Simulation summary

Task: estimate the rev-vdW-DF2 result for the SiF4 adsorbate on Mo(111).
Answer: longest F-Si bond length in the adsorbate 1.58 Å